## bare platinum(111), reaction MoCl5 → MoCl4* + Cl* at a full inhibitor layer of acetic acid (bound by AcOH → C2H3O2* + ½ H2; 7.2 per nm²), less one molecule per cell,, 1.67 nm² cell, gas at 10 Pa
transition-state theory on r2SCAN+rVV10 results
remark: not checked against measurements; each molecule is taken to wait as the bound ion; the adsorbed precursor is ionized, so this holds only at about one per cell; the inhibitors move aside, over an unknown barrier; with estimated vibrations
log10 of the frequency factor for reaction of the adsorbed molecule in s⁻¹ at 400 °C: 11.9
log10 of the first-order rate constant for reaction of the adsorbed species, in s⁻¹, at 400 °C: 1.3